Formula  Symmetry  Case  Method  Remark  Theoretical bandgap energy [eV]
La2AsSe  I41/amd  (001) surface, 12.1 Å film  hybrid DFT (HSE06)  -  0.0
Ba2AgCu(010)  P2_1/m, no. 11  4.6 Å film  DFT-LDA  -  0.0
Sc2ZrNiCu2AlGa2  Amm2, no. 38  -  DFT (PBEsol)  -  0.0
CaIrIn4(001)  Pmma, no. 51  7.4 Å film  HSEsol  -  0.0
NiV2O6(001)  C2/c, no. 15  8.0 Å film  hybrid DFT (HSE06)  doubtful: two programs disagree under PBEsol  3.9
Ru3GeSi2(110)  P4/mmm, no. 123  8.3 Å film  DFT (r2SCAN)  -  0.0
LaTaSi3  P63/mmc  -  r²SCAN+SOC  -  0.0
SnPb3Se4  C2/m, no. 12  -  PBE0-1/3  -  1.3
MgY2CoO6(11-20)  R-3, no. 148  5.4 Å film  DFT (r2SCAN)  -  0.8
Cs2AgAuBr5Cl  Fmm2  -  DFT (r2SCAN)  -  0.6
Ta3Ni4(100)  I4/mmm, no. 139  7.8 Å film  hybrid DFT (HSE06)  -  0.0
PbGeSi14C4  P1  -  r²SCAN+rVV10  -  0.0